Calculated properties

slab model of the orthorhombic Pca21 ZrO$_{2}$ (010) surface (free-standing, 2 cation layers), polar axis c, in-plane lattice relaxed, with areas as cut, bare by LDA on r²SCAN+rVV10 geometries (remark: not checked against measurements; the film left that phase as it relaxed, and what it became depends on the search) → slab energy in excess of the bulk crystal divided by the total area of both surfaces 0.945 J/m^2, energy with respect to the bulk monoclinic (P21/c) phase 830.6 meV per cation, abs. face-to-face vacuum-level offset 0.00 eV
a free-standing (011) film of 8 cation layers cut from polar orthorhombic (Pca21) HfO2, polar axis c, in-plane lattice relaxed, with areas as cut, bare, faces named by its polarization as cut by r²SCAN on r²SCAN+rVV10 geometries (remark: not checked against measurements; the film left that phase as it relaxed, and what it became depends on the search) → slab energy in excess of the bulk crystal divided by the total area of both surfaces 1.145 J/m^2, energy with respect to the bulk monoclinic (P21/c) phase 393.4 meV per cation, vacuum level (VL) offset of the +P face with respect to the −P face 0.00 eV
slab model of the orthorhombic Pca21 Hf$_{0.5}$Zr$_{0.5}$O$_{2}$ (111) surface (free-standing, 5 cation layers), polar axis c, Hf and Zr in alternate planes, with 2 × (O replaced by NH) on each face per 45 Å² cell by r²SCAN on r²SCAN+rVV10 geometries (remark: not checked against measurements; includes the effect of the field from its faces' net charge) → area-normalized excess energy ΔE/2A (average of both faces, relative to the crystal and free NH$_{3}$ and H$_{2}$O at 0 K) 2.123 J/m^2, E$_{form}$ referenced to monoclinic P21/c bulk and free molecular NH$_{3}$ and H$_{2}$O at 0 K 656.1 meV per cation, surface functionalization energy per O replaced by NH (from the bare film, reactant NH$_{3}$, byproduct H$_{2}$O, negative if downhill) 1.005 eV
substrate-free film of 2 cation layers cut parallel to (0001) from a wurtzite-type AlN crystal (P63mc), 2×2 cell, with 3 × (OH⁻ added on the positive face and H⁺ added on the negative face) per 33 Å² cell, faces named by its polarization as cut by one-shot HSE06 on r²SCAN+rVV10 orbitals and geometries (remark: not checked against measurements; the film left that phase as it relaxed, and what it became depends on the search; the phase may yet survive in DFT) → surface excess energy per unit area relative to the parent crystal and gaseous H$_{2}$O at 0 K, averaged over both sides -0.138 J/m^2, E$_{rel}$ (refs. bulk P63mc WZ and free H$_{2}$O, 0 K) -71.8 meV per cation